First-principles data

InGaAlAs3 in Imm2, neutral As vacancy (next to 2 Al and 2 In), 30-atom cell, from the pure elements by PBEsol → formation energy 2.91 eV
CaMg2As2 in P-3m1, neutral Ca-on-Mg antisite, 30-atom cell, from the pure elements by r2SCAN → formation energy -0.17 eV
Ge2Si5 in P1, neutral Si-site vacancy (VSi) (site 4 of 10), Si-rich limit, 28-atom supercell by LDA (remark: doubtful: it includes the strain energy of another functional's geometry) → formation energy 2.91 eV
PbGeO3 in R-3c, neutral O vacancy, 40-atom cell, from the pure elements by PBEsol → formation energy 3.05 eV
alpha-Ga2O3 in R-3c, neutral Ga vacancy, 40-atom cell, Ga-rich by PET-OMat-S (machine-learned potential) → formation energy 8.56 eV
willemite-II Si3N4 in I-43d, neutral N vacancy, 28-atom cell, Si-rich by rSCAN (remark: doubtful: it includes the strain energy of another functional's geometry) → formation energy 3.85 eV
AgSe in F-43m, neutral Se-on-Ag antisite, 32-atom cell, Se-rich by PBE+D4 → formation energy 0.16 eV
MoSeTe in P-6m2, neutral Mo-site vacancy (VMo) (next to 6 Se), 24-atom supercell, elemental reference states by RPBE (remark: doubtful: it includes the strain energy of another functional's geometry) → formation energy 4.82 eV
TaMoSe3Te in P3m1, neutral interstitial Cu (Cu_{i}), 24-atom supercell, elemental reference states by LDA (remark: doubtful: it includes the strain energy of another functional's geometry) → formation energy 0.81 eV
TaWMo2Se8 in Pmm2, neutral Mo-site vacancy (VMo) (site 1 of 2), 24-atom supercell, elemental reference states by PBE+D3(BJ) → formation energy 4.04 eV
Al4GeO8 in C2/m, neutral interstitial Al (Al_{i}), 26-atom supercell, elemental reference states by PET-OMat-S+D3(BJ) (machine-learned potential) → formation energy 0.40 eV
SnSi4CGe4 in Cm, neutral Si-site vacancy (VSi) (site 3 of 4), 30-atom supercell, elemental reference states by SevenNet-0 (machine-learned potential) (remark: doubtful: it relaxed to a cell whose proportions differ from the given one's by over 8%) → formation energy 0.16 eV
Nb2W2CN3 in Pm, neutral N-site vacancy (VN) (site 3 of 3), 24-atom supercell, elemental reference states by PBEsol → formation energy 3.38 eV
SnGe3Si2N8 in Pm, neutral Si-site vacancy (VSi) (site 1 of 2), 28-atom supercell, elemental reference states by AM05 (remark: doubtful: it includes the strain energy of another functional's geometry) → formation energy 11.40 eV
HfZrO4 in P-4m2, neutral Hf interstitial, 24-atom cell, from the pure elements by AM05 (remark: doubtful: it includes the strain energy of another functional's geometry) → formation energy 3.11 eV
GaAl3O6 in Cm, neutral O-site vacancy (VO) (site 1 of 6), 30-atom supercell, elemental reference states by PBEsol+D3 (remark: doubtful: it includes the strain energy of another functional's geometry) → formation energy 6.76 eV
HfSiC2 in P3m1, neutral Si vacancy (site 1 of 3), 36-atom cell, from the pure elements by MACE-MPA-0 (machine-learned potential) → formation energy 5.09 eV
MgAl3 in Cmmm, neutral antisite Al on the Mg sublattice (AlMg), Mg-rich limit, 32-atom supercell by LDA (remark: doubtful: it includes the strain energy of another functional's geometry) → formation energy 0.02 eV
GaAl4N5 in R3m, neutral antisite Al on the Ga sublattice (AlGa), 40-atom supercell, elemental reference states by PBEsol → formation energy -1.80 eV
HfSTe in P-6m2, neutral Te-on-S antisite, 24-atom cell, from the pure elements by optB88-vdW → formation energy 1.23 eV
Mg3H2Cl4 in I4/mmm, neutral Mg vacancy (4-fold site), 36-atom cell, from the pure elements by WC (remark: doubtful: it includes the strain energy of another functional's geometry) → formation energy 6.25 eV
TiHfCN in R3m, neutral N-site vacancy (VN) (next to 3 Hf and 3 Ti), 32-atom supercell, elemental reference states by PBEsol → formation energy 3.19 eV
MnZnO2 in P1, neutral O-site vacancy (VO) (site 3 of 4), 32-atom supercell, elemental reference states by revPBE (remark: doubtful: it includes the strain energy of another functional's geometry) → formation energy 3.39 eV
rutile tin(IV) oxide, neutral interstitial O (O_{i}), Sn-rich limit, 24-atom supercell by PBEsol → formation energy 4.90 eV